Computed values

Task: estimate the r2SCAN+D3(BJ) result for Na2Lu2SbCl5 (space group I4/mmm) (at 1 GPa).
Answer: volume 26.9 Å³/atom

Task: estimate the r2SCAN meta-GGA result for In3B3PSb5 (space group Pmm2).
Answer: density of states within about 0.4 eV of the Fermi level 0.304 states/eV per atom

Task: estimate the DFT (PBEsol) result for Ru3Pt2Ag (space group Cm) (biaxially strained by -0.5% in the (001) plane).
Answer: theoretical band gap 0.00 eV

Q: What does HSE06 hybrid DFT give for SrFeRuO6 (space group P-31m) (remark: doubtful: the run may have ended in a false, metastable or unconverged electronic or spin state)?
A: The net magnetic moment is 0.33 μB/atom.